InSbSe [Pm, monoclinic] by r²SCAN+rVV10 → calculated band gap Eg 1.05 eV